Sc₂FeCo₃ in R-3m, -1.6% biaxial strain in the (0001) plane; LDA; density of states within about 0.2 eV of the Fermi level 1.004 states/eV per atom; spin polarisation near the Fermi level -22.52 %; largest spin moment on one atom 1.288 μB
bromine in Cmce, at 1 GPa; r2SCAN+D3(BJ) (remark: doubtful); mean electron mass 3.98 m_e
MgHf3N in Pm-3m; PET-OMat-S (machine-learned potential); longitudinal speed of sound in a polycrystal 4.696 km/s; transverse speed of sound in a polycrystal 2.610 km/s; elastic Debye temperature 331.4 K
MgGa₂SiAs₄ in Ama2; HSE06; energy relative to the I-42m order 42.47 meV/atom
WSn₃S₃Se₅ in Pm; PET-OMat-S (machine-learned potential) (remark: doubtful: it includes the strain energy of another functional's geometry); energy of formation -0.32 eV/atom
Sc₅SiTe₄ in I4/m; PET-OMAD-S (machine-learned potential); shear modulus (Hill average) 39.37 GPa; Young's modulus (Hill average) 99.16 GPa; elastic constant C11 148.9 GPa; elastic constant C12 33.04 GPa; elastic constant C13 17.16 GPa; elastic constant C33 186.6 GPa
Cr2CoGe in P4/mmm; PBEsol; energy of formation -0.03 eV/atom
Mg₄CuPdGe₂ in P-6m2, +2% uniaxial strain along [1-100]; r²SCAN; mean transverse strain -0.791 %
A15 trimolybdenum silicide in Pm-3n, -1.5% biaxial strain in the (001) plane; r²SCAN; density 9.163 g/cm³; mean distance to the nearest neighbour 2.493 Å; shortest distance from Si to its first shell of neighbours 2.692 Å; longest distance from Si to its first shell of neighbours 2.747 Å; strain normal to the (001) plane 0.930 %; vs lab value: unstrained Mo3Si (A15, Pm-3n): density = 8.97 g/cm³ (X-ray)
CoCuIn in I4mm, at 8 GPa; WC; volume 13.3 Å³/atom
ScNbP₂ in P4/mmm; r²SCAN; calculated band gap 0.00 eV
ordered HfMo₀.₅W₀.₅O₅ in Pm, +1% biaxial strain in the (001) plane; r²SCAN (remark: doubtful); mean electron mass 0.95 m_e